{"formula": "tantalum niobium nitride (Ta₂NbN₃)", "sg": "No. 174", "case": "O_N, on 1 of 18 sublattice sites", "xc": "DFT-PBEsol", "DOS near E_F (about ±0.4 eV) [states/eV per atom]": 0.174}
{"formula": "Si₃C", "sg": "No. 115", "case": "(001) biaxial strain, ε_∥ = +1.2%", "xc": "DFT (r2SCAN)", "DOS near E_F (about ±0.4 eV) [states/eV per atom]": 0.095}
{"formula": "ZrSSe", "sg": "No. 187", "case": "Sb_Se, on 1 of 8 sublattice sites", "xc": "PBE+D3(BJ)", "DOS near E_F (about ±0.4 eV) [states/eV per atom]": 0.488}
{"formula": "tin silicide (SnSi₂)", "sg": "No. 8", "case": "P_Si (site 6 of 8), 6.25% P substitution", "xc": "DFT-PBE", "DOS near E_F (about ±0.4 eV) [states/eV per atom]": 0.167}